Computed values

Calculations on a Cl atom (bonded to 3 La of the surface) of reacted SiCl4 (split into Cl3Si (on La and O) and Cl (on La)) on clean (0001) surface of hexagonal La2O3 (at a coverage of 0.83/nm²) with HSE06 ΔSCF on r2SCAN+rVV10 geometries (remark: not checked against measurements; other products may be lower; a little less sure, as it converged slowly) yield a Cl 2p3/2 core-electron binding energy shift (ΔCEBE) relative to Cl bound to Si in an isolated SiCl4 molecule of -4.40 eV.
With r2SCAN ΔSCF on r2SCAN+rVV10 geometries, we obtain for a Cl atom (in Cl3In; bonded to In, and to Si of the surface) of reacted InCl3 (inserted into a surface Ge-Si bond) on hydrogen-passivated Si0.5Ge0.5(100)-2×1 surface (one H on each dimer atom) (at a coverage of 0.82/nm²) (remark: not checked against measurements; one random arrangement of the alloy; other products may be lower) a Cl 2p3/2 core-electron binding energy shift (ΔCEBE) relative to Cl bound to In in an isolated InCl3 molecule of -1.56 eV, an initial-state component of the Cl 2p3/2 binding energy shift with respect to Cl bound to In in gaseous InCl3 of 0.34 eV and a Cl 2p3/2 core-level shift minus its initial-state part, relative to Cl bonded to In in gas-phase InCl3 of -1.90 eV.
Calculations on a Cl atom (bonded to Si, and to Ir of the surface) of intact adsorbed SiMe2Cl2 on Ir(111)-(2×2) with 0.25 ML of O in fcc sites (at a coverage of 0.98/nm²) with r2SCAN ΔSCF on r2SCAN+rVV10 geometries (remark: not checked against measurements; at best metastable, as a reacted form is lower) yield a core-level Cl 2p3/2 binding-energy shift (relative to Cl bonded to Si in gaseous SiMe2Cl2, after adding the adsorbate-free surface's work function) of -0.82 eV, an initial-state part of the Cl 2p3/2 shift (relative to Cl bonded to Si in gaseous SiMe2Cl2, after adding the adsorbate-free surface's work function) of 1.74 eV and a final-state (screening) part of the Cl 2p3/2 shift (relative to Cl bonded to Si in gaseous SiMe2Cl2, after adding the adsorbate-free surface's work function) of -2.56 eV.
With PBEsol ΔSCF on r2SCAN+rVV10 geometries, we obtain for a Cl atom (in ClF, which has no bond to the surface; bonded to F) of reacted ClF3 (split into ClF (with no bond to the surface) and 2 × F (on Ge)) on Ge(100)-2×1 surface saturated with H–Ge–Ge–OH dimers, all oriented the same way within a row (at a coverage of 0.78/nm²) (remark: not checked against measurements; other products may be lower; less sure, as electrons probably drifted into a level that the hole pulls down; a charge-transfer final state, so the main line may lie higher) a Cl 2p3/2 core-level shift with respect to Cl bound to 3 F atoms in gaseous ClF3 of -8.47 eV.
Calculations on a Cl atom (bonded to 2 In of the surface) of reacted Cl2 (split into Cl (on O) and Cl (on In)) on (111)-oriented bixbyite In2O3 with a bare surface (at a coverage of 0.56/nm²) with HSE06 ΔSCF on r2SCAN+rVV10 geometries (remark: not checked against measurements; other products may be lower) yield a Cl 2p3/2 core-level shift with respect to Cl bound to another Cl in gaseous Cl2 of -4.39 eV.
With RPBE ΔSCF on r2SCAN+rVV10 geometries, we obtain for a Cl atom (bonded to Mo) of intact adsorbed MoOCl4 on bare TiN(100) (coverage 0.86 per nm²) (remark: not checked against measurements; partly dissociated, with a bond stretched by over 18%; may be in another magnetic state; a charge-transfer final state, so the main line may lie higher) a Cl 2p3/2 BE shift (after adding the work function of the surface without adsorbates, reference: Cl attached to Mo in MoOCl4 vapor) of -5.81 eV.
With HSE06 ΔSCF on r2SCAN+rVV10 geometries, we obtain for a Cl atom (bonded to Ta; Cl-Ta 2.31 Å; one of 2 alike) of intact adsorbed TaCl5 on clean m-ZrO2(-111) (at a coverage of 0.75/nm²) (remark: not checked against measurements) a core-level Cl 2p3/2 binding-energy shift relative to Cl bonded to Ta in gaseous TaCl5, a mean over 5 such atoms of -1.88 eV.
Calculations on a Cl atom (bonded to Ti of the surface; one of 2 alike) of reacted MoCl5 (split into Cl3Mo (on Si and Ti) and 2 × Cl (on Ti)) on TiSi2(001) (Strukturbericht C54, clean surface) (at a coverage of 0.64/nm²) with RPBE ΔSCF on r2SCAN+rVV10 geometries (remark: not checked against measurements; the thin slab distorts; the surface is metastable, as it has a lower form; may be in another magnetic state; other products may be lower) yield a Cl 2p3/2 BE shift (after adding the work function of the surface without adsorbates, reference: Cl attached to H in HCl vapor) of -5.91 eV.
Calculations on a Cl atom (bonded to Al, and to Hf of the surface) of intact adsorbed AlMe2Cl on clean m-HfO2(001) (at a coverage of 0.95/nm²) with PBEsol ΔSCF on r2SCAN+rVV10 geometries (remark: not checked against measurements; the surface is metastable, as it has a lower form; a bond of the surface opens) yield a Cl 2p3/2 chemical shift referenced to Cl bonded to Al in gas-phase DMAC (dimethylaluminum chloride) of -0.39 eV.
Calculations on a Cl atom (in CH3AlClO3; bonded to Al; accepting 2 H bonds from O) of the adsorbed product of the step O-AlMeCl* + O3 → O-AlCl(CH2-OOOH)* (earlier: AlMe2Cl monomer binds at O-H and loses Me as CH4) on hydroxyl-covered (0001) face of alpha-Al2O3 bearing 15.3 bridged OH groups per square nanometre (at a coverage of 0.73/nm²) with PBEsol ΔSCF on r2SCAN+rVV10 geometries (remark: not checked against measurements; the product may have lower forms) yield a Cl 2p3/2 chemical shift referenced to Cl bonded to Al in gas-phase DMAC (dimethylaluminum chloride) of -3.00 eV.
With HSE06 ΔSCF on r2SCAN+rVV10 geometries, we obtain for a Cl atom (bonded to Al) of intact adsorbed AlMe2Cl on F/Si(100)-(2×1) (1 ML, one F per dimer atom) (at a coverage of 0.85/nm²) (remark: not checked against measurements; at best metastable, as a reacted form is lower) a Cl 2p3/2 chemical shift referenced to Cl bonded to Al in gas-phase DMAC (dimethylaluminum chloride) of -0.96 eV.
With PBEsol ΔSCF on r2SCAN+rVV10 geometries, we obtain for a Cl atom (in ClMoO2; bonded to Mo) of reacted MoO2Cl2 (split into ClMoO2 (on O and Ti) and Cl (on Ti)) on bare rutile-phase TiO2 (110) substrate (at a coverage of 0.87/nm²) (remark: not checked against measurements; other products may be lower) a Cl 2p3/2 core-electron binding energy shift (ΔCEBE) relative to Cl bound to Mo in an isolated MoO2Cl2 molecule of -1.18 eV.
With r2SCAN ΔSCF on r2SCAN+rVV10 geometries, we obtain for a Cl atom (in Cl2Si; bonded to Si; one of 2 alike) of reacted SiH2Cl2 (split into Cl2Si (on Pd) and 2 × H (on Pd)) on pristine Pd(111) (at a coverage of 0.95/nm²) (remark: not checked against measurements; other products may be lower) a Cl 2p3/2 BE shift (after adding the work function of the surface without adsorbates, reference: Cl attached to Si in SiH2Cl2 vapor) of -2.53 eV, a Cl 2p3/2 BE shift, initial-state part (adsorbate-free surface WF added, reference: Cl bonded to Si in gas-phase SiH2Cl2) of 0.13 eV and a Cl 2p3/2 BE shift due to final-state effects, referenced to Cl bound to Si in SiH2Cl2 vapor (WF of the adsorbate-free surface added to the BE) of -2.66 eV.